Computed values

According to DFT (r2SCAN), Ca2InAl3P4 (P3m1) has a formation enthalpy of -0.85 eV per atom.
At the DFT (r2SCAN) level, KRuF4 (P21/c) shows a formation enthalpy of -2.30 eV per atom.
According to r2SCAN+rVV10, TaI4 (C2/m) has a formation enthalpy of -0.52 eV per atom.
At the r2SCAN+rVV10 level, Zr2SnS6 (P-3m1) shows a formation enthalpy of -1.37 eV per atom.
According to DFT (PBE), tetragonal Cs<sub>2</sub>ZnHfTe<sub>4</sub> (I-42m) has a formation enthalpy of -0.81 eV per atom.
According to DFT (r2SCAN), tetragonal Li<sub>5</sub>MnN<sub>4</sub> (I-42m) has a formation enthalpy of -0.41 eV per atom.
At the vdW-DF3-opt2 level, triclinic ReSeS (P-1) shows a formation enthalpy of -0.50 eV per atom.
According to DFT (r2SCAN), cesium magnesium tribromide (#194) has a formation enthalpy of -1.90 eV per atom.